Calculated properties

[hybrid DFT (HSE06)] A-type lanthana, F-vacancy pair (F_O–Va_O), charge -3, spin 1, on the O site with 6 La at a mean 2.73 Å and the O site with 4 La at a mean 2.39 Å, about C1 symmetry, nucleus: La with 6 O at 2.41 to 2.94 Å, 3.71 Å from the atom with the most spin (remark: hardly checked against measurements for such a metal; the ground state is unsure; the orbital term is left out, and may be large; the isotropic part lacks core polarization): isotropic ¹³⁹La hyperfine coupling a = -12.7 MHz, axial ¹³⁹La hyperfine coupling b (A∥ = a + 2b) = -3.30 MHz